DFT results

Crystal & Symmetry & System & Functional & Theoretical band gap [eV] \\
\hline
CaHgO$_2$ & R$\bar{3}$m, no. 166 & (11$\bar{2}$0) surface, 7.1 Å thick & LDA & 2.26 \\
Ca2NH & R-3m & (11-20) surface, 3.5 Å film & GW (G₀W₀@r²SCAN) & 2.50 \\